Calculated properties

W-doped InGaZnO4 (R3m, 25% of Zn sites substituted, 3.1×10²¹ cm⁻³) (periodically doped crystal, Ga and Zn segregated by layer, neutral dopants in a C_s configuration, cell held at the pristine r2SCAN size and shape, no spin-orbit interaction) was studied in HSE06 on r2SCAN geometries (remark: this method missed its lab check; another form is close in energy, and other methods may prefer it), where its c-axis optical effective mass of the undoped host at the same electron density in the rigid-band approximation equals 1.05 mₑ and its in-plane (⊥ c) electron optical mass for the rigid-band host at equal carrier concentration equals 0.532 mₑ.
Within transition-state theory on r2SCAN+rVV10, the reaction Mo(CO)6 → Mo(CO)5* + CO at a full inhibitor layer of butyl(dimethylamino)dimethylsilane (bound by SiMe2(nBu)(NMe2) + H* → SiC6H15* + C2H7N; 2.1 per nm²), less one molecule per cell, on a-SiO2 (4.1 OH/nm²) (10 Pa gas pressure, 1.45 nm² cell) (remark: not checked against measurements; one patch of a glass that a learned potential made; the slab has a lower form; with estimated vibrations) is found to have an Arrhenius activation energy of the surface reaction starting from the adsorbed state at 250 °C of 1.35 eV, a log10 A (s⁻¹), reaction from the adsorbed state, 250 °C of 12.3, a log10 of the surface reaction rate constant relative to the adsorbed state, k in s⁻¹, T = 250 °C of -0.7, a log10 of the reverse rate constant in s⁻¹ at 250 °C of 8.1, an Arrhenius desorption energy E_des of the gaseous product, T = 250 °C of 0.12 eV and a log10 of the pre-exponential of the product desorption step in s⁻¹ at 250 °C of 13.5.
The carbon–carbon complex (C_O–C_O) in HfZrO4 (space group Pc, no. 7) (polar orthorhombic phase, alternating Hf and Zr (001) planes, charge state 0, at the O site coordinated by 2 Hf (2.12–2.24 Å) and 2 Zr (2.15–2.26 Å) and the O site coordinated by 2 Hf (2.13–2.25 Å) and 2 Zr (2.13–2.26 Å)) was studied in r2SCAN (remark: such values missed their lab check, which had only other elements), where its Zr 3d binding energy shift from the defect-free crystal in the initial-state approximation, for one atom 2.1 Å from the defect centre (lower value of 2 site types at this distance) equals -1.32 eV, its initial-state Zr 3d core-level binding energy shift relative to the pristine crystal for an atom 2.1 Å from the defect center (higher value of 2 inequivalent site types at that distance) equals -0.96 eV, its initial-state Hf 4f BE shift vs. pristine bulk (one atom, 2.9 Å from defect center) equals 0.03 eV, its initial-state Hf 4f BE shift vs. pristine bulk (one atom, 3.0 Å from defect center) equals 0.00 eV, its initial-state Hf 4f BE shift vs. pristine bulk (one atom, 3.1 Å from defect center) equals 0.14 eV and its initial-state Hf 4f BE shift vs. pristine bulk (one atom, 3.2 Å from defect center) equals 0.08 eV.
The reaction pyrrole → NC4H4* + H* (by N-H scission) on pristine Mo(110) (cell footprint 1.12 nm²) was studied in r2SCAN+rVV10 (remark: not checked against measurements), where its adsorbed-product state energy with respect to the isolated reactants (with annealing of the surface) equals -2.99 eV.
single Cu atom on free-standing monolayer 1H-MoSe2 with a V_MoSe6 vacancy complex (one Mo and its six Se neighbours missing) was studied in rev-vdW-DF2 on r2SCAN+rVV10 geometries (remark: the same calculation in r2SCAN+rVV10 missed its lab check; the empty opening is metastable), where its adsorption energy at the most stable site, relative to the isolated atom (positive = bound) equals 4.06 eV and its lowest-energy-site energy with respect to an adatom on the pristine monolayer equals -2.84 eV.
Within LDA, SrTiO3 perovskite ((001) film with in-plane lattice fixed to that of SrRuO3, P1 symmetry, a ≤ b in pseudocubic axes, single domain, fixed strain, 0 K) (remark: the same calculation in r2SCAN+rVV10 missed its lab check; a very soft mode makes the permittivity uncertain normal to the film; functionals disagree over twofold along one direction; functionals disagree on how polar it is; the cell is polar, so this may be a frozen ferroelectric's response; its symmetry isn't settled; omits the quantum motion that keeps real SrTiO3 non-polar) is found to have a lowest principal static dielectric constant of 403, a lower bound on the middle principal static permittivity of 330 and a maximum principal static relative permittivity of 500.
oxygen vacancy (V_O) in amorphous indium gallium zinc oxide with In:Ga:Zn = 2:1:2 (average for O sites with 4 In nearest neighbors) was studied in r2SCAN (remark: a learned potential made the glass; not checked against measurements), where its energy relative to the average O site, charge +2 equals 0.40 eV.
single Ir atom on free-standing monolayer 1H-MoSe2 with one Se of the top layer substituted by O (transition-state structure for through-plane migration across the sheet) was studied in r2SCAN+rVV10, where its deformation energy, E_def, of the 2D sheet equals 5.81 eV.
the Σ89 (850)[001] symmetric tilt grain boundary in fcc Cu was studied in r2SCAN, where its minimum Cu-Cu distance equals 2.26 Å.
an isolated pair of neutral Re and Hg atoms (lowest electronic state found) was studied in scalar-relativistic r2SCAN, where its energy gap between the two lowest electronic configurations found at 1 Å equals 0.82 eV, its energy gap between the two lowest electronic configurations found at 1.3 Å equals 0.71 eV, its energy gap between the two lowest electronic configurations found at 1.4 Å equals 0.34 eV, its energy gap between the two lowest electronic configurations found at 1.5 Å equals 0.26 eV, its energy gap between the two lowest electronic configurations found at 1.6 Å equals 0.11 eV and its energy gap between the two lowest electronic configurations found at 1.8 Å equals 0.05 eV.
Within ωB97X-D3(BJ), gaseous ZnFI (name: fluoroiodozinc) is found to have a Zn Hirshfeld charge of 0.56 e, a F Hirshfeld charge of -0.37 e and an I Hirshfeld charge of -0.19 e.
Within B3LYP-D4/C-PCM with no outer waters, [Ru(C4H4O6)(H2O)3] (solvent: water) (octahedral, singlet, ligand bound by 1 alcohol OH and 2 carboxyl O, protonated at alcohol O and coordinated alcohol O; ligand, in any protonation state: L-tartrate) is found to have a d(Ru–O_carboxyl) of 2.085 Å, a bond length from Ru to the ligand's alcohol OH of 2.115 Å, a shortest ruthenium–water bond length of 2.145 Å and a longest Ru–water bond distance of 2.166 Å.